Crystal & Space group & System & Theory & Remark & Result \\
\hline
Ga1 Nb3 Si5(20-21) & P3$_{1}$21 & - & r²SCAN & - & surface energy 2.1 J/m2 \\
KHC$_{2}$O & P1 & - & HSE & - & calculated band gap 0.4 eV \\
Al2 Cd1 O4 & R-3m & - & HSE & - & complexity factor of the electrons in HSE06 1; electron mass in HSE06, in the lightest direction 0.30 mₑ; electron mass in HSE06, in the heaviest direction 0.40 mₑ; least vertical distance from the electrons' band to the next, near its edge, in HSE06 2.78 eV; assured complexity factor of the electrons in HSE06 1; assured density-of-states mass of the electrons in HSE06 0.33 mₑ \\
O6 Th1 Ti2 & P-31m & - & HSE & - & calculated band gap 4.9 eV \\
TlRh2O4 & Pmmn & (010) surface & RPBE & relaxed again to a volume 8% larger than its try's & adsorption energy of OH by RPBE 1.58 eV \\
N4 Na4 W1 Zn1 & I222 & - & HSE & - & calculated least direct gap 3.18 eV; calculated band gap with spin-orbit coupling 2.75 eV; density 4.57 g/cm³; energy above competing phases 28 meV/atom \\
Ba2 Cu1 O10 Ta3 & P4/mmm & - & r²SCAN & - & net magnetic moment 0.0 μB/atom \\
Ni1 Pt17 S36 & P2/m & - & r2SCAN+rVV10 & - & density 7.49 g/cm³; energy above competing phases 10 meV/atom; cohesive energy 4.50 eV/atom \\
Ga16 Os6 Sc6 Sn1 & Fm-3m & - & r²SCAN & - & density 9.03 g/cm³; energy above competing phases 12 meV/atom; cohesive energy 4.69 eV/atom; states at Fermi level 0.37 per eV per atom \\
Cs1 Cu1 Po3 Th1(10-1) & P2$_{1}$/m & - & r2SCAN+rVV10 & - & surface energy 0.3 J/m2 \\
Bi6 O17 Ti4(1-10) & P1 & - & r²SCAN & - & surface energy 1.0 J/m2 \\
Na2 Pd1 Se2 & Immm & - & DD-RSH-CAM with spin-orbit coupling & - & calculated excess of the least direct gap over the band gap by DD-RSH-CAM 0.96 eV \\
Be2 S2 Se1 Zn1 & Cmc2$_{1}$ & - & HSE & - & formation energy -1.0 eV/atom \\
Nd4 O5 Te1 & P-3m1 & - & HSE & without spin-orbit coupling & least vertical distance from the electrons' band to the next, near its edge, in HSE06, up to 5 eV 0.35 eV \\
Br4 Ru1 Sc3(10-1) & P2$_{1}$/m & - & r2SCAN+rVV10 & - & surface energy 0.1 J/m2 \\
wurtzite MgS & P63mc & - & HSE & - & calculated band gap 4.5 eV \\
Be1 Te2 Zn1 & P-4m2 & $\mathrm{H_{i}}$ & r2SCAN+rVV10 & - & binding energy of one added H atom -1.75 eV; volume that one added H atom takes up 12.9 Å³; change of the cell's net moment with one H atom added 1 μB \\
La1 Mn1 O6 Ti2 & Pmn2$_{1}$ & - & r²SCAN & - & density 5.61 g/cm³; energy above competing phases 77 meV/atom; cohesive energy 6.49 eV/atom; states at Fermi level 0.27 per eV per atom \\
Bi1 O5 Tc1 & P-1 & - & r2SCAN+rVV10 & - & density 5.76 g/cm³; energy above competing phases -28 meV/atom; cohesive energy 4.82 eV/atom \\
Sb1 Si1 Ta1 & P4/nmm & - & r²SCAN & - & mean surface energy of the equilibrium shape 1.29 J/m²; share of the equilibrium shape on its main form of face 32 %; flatness of the equilibrium shape 1.8; elongation of the equilibrium shape 1; sphericity of the equilibrium shape 0.90; formation energy of a 5 nm particle -0.124 eV per atom \\
BaGa2Si2Se8 & P422 & - & r2SCAN+rVV10 & - & formation energy -0.9 eV/atom \\
Cr2 O12 Os1 Sr2 Tl1 & C2/c & - & HSE & - & calculated least direct gap 0.78 eV \\
Hg3 O12 Ru4 Sr1 & C2/m & - & r²SCAN & - & calculated band gap 0.0 eV \\
N8 Nb5 Si2 & P-6m2 & - & r²SCAN & the magnetic order is undecided & largest atomic moment 0.11 μB; magnetisation 0.05 T; size of the spin polarisation at Fermi level 51 % \\
Cd4 Li8 Pb1 Sn3 Te16 & P-4m2 & - & r2SCAN+rVV10 & - & density 4.97 g/cm³; energy above competing phases 35 meV/atom; cohesive energy 2.87 eV/atom \\
Ba12 Mo2 O36 Zr9 & R-3m & - & r²SCAN & - & volume 15 Å³/atom \\
X2-Sc$_{2}$SiO$_{5}$ & C2/c & - & DD-RSH-CAM & - & calculated band gap 8.3 eV \\
Cd1 Cu1 Li1 Se4 Si1 & I-4 & - & r2SCAN+rVV10 & - & formation energy -0.7 eV/atom \\
Bi3 Zr1 & P2$_{1}$/m & - & r2SCAN+D4 & with spin-orbit coupling & energy above competing phases 52 meV/atom \\
Ag1 S1 & Cmcm & - & r2SCAN+rVV10 & - & volume 22 Å³/atom \\
Ba1 O5 Sr2 Ti1 & P4/ncc & - & r2SCAN+U & - & shear modulus 48 GPa; Young's modulus 119 GPa \\
Ni2Ge & P-62m & - & GGA-PBEsol & - & density 9.10 g/cm³; energy above competing phases 7 meV/atom; states at Fermi level 0.34 per eV per atom \\